{"compound": "amorphous In₂O₃-SnO₂ (molar ratio 77:23)", "method": "r2SCAN+rVV10", "remark": "a learned potential made the glass", "density ρ [g/cm³]": 6.825, "E-modulus [GPa]": 111, "average cation coordination number": 5.71, "mean nearest-neighbour bond distance [Å]": 2.155, "formation energy [eV/atom]": -1.78}
{"compound": "amorphous Ge40In12Se48", "method": "r2SCAN+rVV10", "remark": "a learned potential made the glass", "density ρ [g/cm³]": 5.108, "E-modulus [GPa]": 34.3, "average CN": 3.21, "mean nearest-neighbour bond distance [Å]": 2.555, "formation energy [eV/atom]": -0.204}